Calculated properties

Na3Cu3P2S8 (P1)
functional: PBEsol
remark: doubtful
orientationally averaged effective hole mass (harmonic average): 1.258 m0